Simulation summary

Compound; Method; Hf-H distance to the leaving ligand in the reactant [Å]; Total Wiberg-Mayer bond order to the leaving ligand; Relaxed force constant of the bond that breaks [N/m]; Bader charge on the leaving ligand in the reactant [e]; Electronic dissociation energy to unrelaxed fragments [kJ/mol]
the gas-phase reaction HfH2 → HfH + H; PBE0-D3(BJ); 1.829; 0.87; 167; -0.57; 308